First-principles data

When Zr₂MnAg (space group P4/mmm) is calculated with r2SCAN with spin–orbit coupling, the magnetocrystalline anisotropy energy per unit volume is 0.11 MJ/m³, the magnetocrystalline anisotropy energy is 0.054 meV per magnetic atom, the anisotropy field is 0.93 T, the hardness parameter κ is 1.24 and the theoretical (BH)_max is 18 kJ/m³.
When FePd₃ (space group Imm2) is calculated with r2SCAN with spin–orbit coupling, the magnetocrystalline anisotropy energy per unit volume is 0.33 MJ/m³ and the anisotropy field is 0.97 T.
When CoNiPt2 (space group Cmmm) is calculated with r2SCAN with spin–orbit coupling, the magnetocrystalline anisotropy energy per unit volume is 2.51 MJ/m³, the magnetocrystalline anisotropy energy is 0.42 meV per magnetic atom, the anisotropy field is 7.6 T, the hardness parameter κ is 2.14 and the theoretical (BH)_max is 137 kJ/m³.
When Fe₃Ni₁₂Rh (space group P4/mmm) is calculated with r2SCAN with spin–orbit coupling, the magnetocrystalline anisotropy energy per unit volume is -1.47 MJ/m³ and the magnetocrystalline anisotropy energy is -0.11 meV per magnetic atom.
When AcV₃(BO₃)₄ (space group R3) is calculated with r2SCAN with spin–orbit coupling, the magnetocrystalline anisotropy energy per unit volume is -0.025 MJ/m³ and the magnetocrystalline anisotropy energy is -0.011 meV per magnetic atom.
We ran r2SCAN with spin–orbit coupling on CrB (space group Pnma) and found that its magnetocrystalline anisotropy energy per unit volume is 0.27 MJ/m³ and its magnetocrystalline anisotropy energy is 0.028 meV per magnetic atom.
When CoPtGe (space group P2₁/m) is calculated with r2SCAN with spin–orbit coupling, the magnetocrystalline anisotropy energy per unit volume is 1.03 MJ/m³, the magnetocrystalline anisotropy energy is 0.27 meV per magnetic atom, the anisotropy field is 6.4 T, the hardness parameter κ is 2.81 and the theoretical (BH)_max is 33 kJ/m³.
We ran r2SCAN with spin–orbit coupling on FeCo₂Ni (space group P4/mmm) and found that its magnetocrystalline anisotropy energy per unit volume is 0.12 MJ/m³ and its magnetocrystalline anisotropy energy is 0.0081 meV per magnetic atom.
When Pd₉Pt₂Zn (space group P4/mmm) is calculated with r2SCAN with spin–orbit coupling, the magnetocrystalline anisotropy energy per unit volume is 0.085 MJ/m³ and the magnetocrystalline anisotropy energy is 0.0086 meV per magnetic atom.
We ran r2SCAN with spin–orbit coupling on Mn₂Pd₂Au₃ (space group C2/m) and found that its magnetocrystalline anisotropy energy per unit volume is 0.060 MJ/m³ and its magnetocrystalline anisotropy energy is 0.021 meV per magnetic atom.
When Zr8CoNi2 (space group I4/mmm) is calculated with r2SCAN with spin–orbit coupling, the magnetocrystalline anisotropy energy per unit volume is 0.013 MJ/m³ and the magnetocrystalline anisotropy energy is 0.017 meV per magnetic atom.
We ran r2SCAN with spin–orbit coupling on Cs₂NaCrBr₆ (space group P-3m1) and found that its magnetocrystalline anisotropy energy per unit volume is 0.0052 MJ/m³ and its magnetocrystalline anisotropy energy is 0.010 meV per magnetic atom.
When V₆MoRu₅ (space group Cmmm) is calculated with r2SCAN with spin–orbit coupling, the magnetocrystalline anisotropy energy per unit volume is 0.0018 MJ/m³ and the magnetocrystalline anisotropy energy is 0.0003 meV per magnetic atom.
We ran r2SCAN with spin–orbit coupling on TiCoIr₆ (space group P4/mmm) and found that its magnetocrystalline anisotropy energy per unit volume is 0.12 MJ/m³ and its magnetocrystalline anisotropy energy is 0.085 meV per magnetic atom.
We ran r2SCAN with spin–orbit coupling on TiMnGa₅ (space group P4/mmm) and found that its magnetocrystalline anisotropy energy per unit volume is -0.25 MJ/m³ and its magnetocrystalline anisotropy energy is -0.17 meV per magnetic atom.
When Ti₆FeTe₂ (space group P-62m) is calculated with r2SCAN with spin–orbit coupling, the magnetocrystalline anisotropy energy per unit volume is 0.077 MJ/m³ and the magnetocrystalline anisotropy energy is 0.076 meV per magnetic atom.
When Mn₃Nb₆O₁₁ (space group P-3m1) is calculated with r2SCAN with spin–orbit coupling, the magnetocrystalline anisotropy energy per unit volume is -0.024 MJ/m³ and the magnetocrystalline anisotropy energy is -0.012 meV per magnetic atom.
We ran r2SCAN with spin–orbit coupling on HfZrCo (space group Fmmm) and found that its magnetocrystalline anisotropy energy per unit volume is 0.19 MJ/m³ and its magnetocrystalline anisotropy energy is 0.066 meV per magnetic atom.
We ran r2SCAN with spin–orbit coupling on ZrTa₂Co₉ (space group R-3m) and found that its magnetocrystalline anisotropy energy per unit volume is -0.12 MJ/m³ and its magnetocrystalline anisotropy energy is -0.012 meV per magnetic atom.
We ran r2SCAN with spin–orbit coupling on VPd₄Cu (space group Pmmm) and found that its magnetocrystalline anisotropy energy per unit volume is 0.038 MJ/m³ and its magnetocrystalline anisotropy energy is 0.020 meV per magnetic atom.
When ZrFeZn₂ (space group Cmcm) is calculated with r2SCAN with spin–orbit coupling, the magnetocrystalline anisotropy energy per unit volume is 0.017 MJ/m³ and the magnetocrystalline anisotropy energy is 0.0067 meV per magnetic atom.
We ran r2SCAN with spin–orbit coupling on ScCrPd₆ (space group P4/mmm) and found that its magnetocrystalline anisotropy energy per unit volume is 0.11 MJ/m³ and its magnetocrystalline anisotropy energy is 0.087 meV per magnetic atom.
When MnCu8 (space group I4/mmm) is calculated with r2SCAN with spin–orbit coupling, the magnetocrystalline anisotropy energy per unit volume is 0.12 MJ/m³ and the magnetocrystalline anisotropy energy is 0.077 meV per magnetic atom.
When SrMnRuAs₂ (space group I-4m2) is calculated with r2SCAN with spin–orbit coupling, the magnetocrystalline anisotropy energy per unit volume is 0.34 MJ/m³ and the magnetocrystalline anisotropy energy is 0.21 meV per magnetic atom.
We ran r2SCAN with spin–orbit coupling on Mn₄Ni₈Ga₃Ge (space group R-3m) and found that its magnetocrystalline anisotropy energy per unit volume is 0.022 MJ/m³, its magnetocrystalline anisotropy energy is 0.0032 meV per magnetic atom, its anisotropy field is 0.047 T, its hardness parameter κ is 0.14 and its theoretical (BH)_max is 41 kJ/m³.
When MnFeGa (space group I4mm) is calculated with r2SCAN with spin–orbit coupling, the magnetocrystalline anisotropy energy per unit volume is 0.29 MJ/m³, the magnetocrystalline anisotropy energy is 0.037 meV per magnetic atom, the anisotropy field is 0.43 T, the hardness parameter κ is 0.35 and the theoretical (BH)_max is 444 kJ/m³.
We ran r2SCAN with spin–orbit coupling on Ca2FeZnN (space group P4/mmm) and found that its magnetocrystalline anisotropy energy per unit volume is 0.52 MJ/m³ and its magnetocrystalline anisotropy energy is 0.30 meV per magnetic atom.
We ran r2SCAN with spin–orbit coupling on YVFe₁₀Co (space group Imm2) and found that its magnetocrystalline anisotropy energy per unit volume is 0.62 MJ/m³, its magnetocrystalline anisotropy energy is 0.055 meV per magnetic atom, its anisotropy field is 0.94 T, its hardness parameter κ is 0.53 and its theoretical (BH)_max is 538 kJ/m³.
We ran r2SCAN with spin–orbit coupling on SrFe2Si2 (space group I4/mmm) and found that its magnetocrystalline anisotropy energy per unit volume is 0.013 MJ/m³ and its magnetocrystalline anisotropy energy is 0.0035 meV per magnetic atom.
We ran r2SCAN with spin–orbit coupling on Y₂MnRu₃ (space group R-3m) and found that its magnetocrystalline anisotropy energy per unit volume is -2.75 MJ/m³ and its magnetocrystalline anisotropy energy is -1.8 meV per magnetic atom.
When MnCr₃Te₈ (space group R-3m) is calculated with r2SCAN with spin–orbit coupling, the magnetocrystalline anisotropy energy per unit volume is -1.78 MJ/m³ and the magnetocrystalline anisotropy energy is -0.89 meV per magnetic atom.
When ThCr2Si2-type TlCo₂S₂ (space group I4/mmm) is calculated with r2SCAN with spin–orbit coupling, the magnetocrystalline anisotropy energy per unit volume is -0.34 MJ/m³ and the magnetocrystalline anisotropy energy is -0.10 meV per magnetic atom.